First-principles data

crystal; symmetry; system; functional; remark; result
Al2GaP2As; No. 107; +0.5% biaxial strain parallel to (110); PET-OMAD-S (machine-learned potential); -; average volume per atom 17 Å3/atom
MoPSb; Cmc21; -; r2SCAN; -; average volume per atom 18 Å3/atom
ZrVSe4; No. 10; -; optPBE-vdW; -; "DOS near EF (about ±0.2 eV) 0.549 states/eV per atom; spin polarisation near the Fermi level 78.50 %; highest spin moment of any atom 1.228 μ_B"
La2OSeF2; No. 166; -; SevenNet-0 (machine-learned potential); -; enthalpy of formation -3.5 eV atom⁻¹
FeNi7B4; No. 35; -; PET-OMat-S (machine-learned potential); -; average volume per atom 9 Å3/atom
CrCo5; No. 65; -; MACE-MPA-0 (machine-learned potential); -; incompressibility 202 GPa
Zn2SnSe4; I-42m; -; ωB97X; -; calculated bandgap 6.3 eV
SrAuS2; No. 166; -; r2SCAN; doubtful: the cell's symmetry or starting geometry may have kept it from a lower structure; mass density 4.375 g/cc